the study of a defect (r2SCAN+rVV10, against HSE06's band edges) predicts that iron incorporated on the magnesium sublattice in NiAs-type MgTe has a defect's formation energy in mid-gap, under the growth that favours it of 0.67 eV.